## Hg2Zn3S2Se3 in Imm2, #44
DFT (PBEsol) results
frequency of the lowest Γ-point optical mode (negative values denote imaginary frequencies): 11.51 1/cm

## TaTi7N4 (tantalum titanium nitride) in P3m1, #156
MACE-MPA-0 (machine-learned potential) results
frequency of the lowest Γ-point optical mode (negative values denote imaginary frequencies): 35.66 1/cm

## Sc6Bi2P (scandium bismuth phosphide) in P-62m, #189
MACE-MPA-0 (machine-learned potential) results
frequency of the lowest Γ-point optical mode (negative values denote imaginary frequencies): 68.32 1/cm

## Ta4V6PbSi (tantalum vanadium lead silicide) in P-3m1, #164
PET-OMat-S (machine-learned potential) results
frequency of the lowest Γ-point optical mode (negative values denote imaginary frequencies): 73.03 1/cm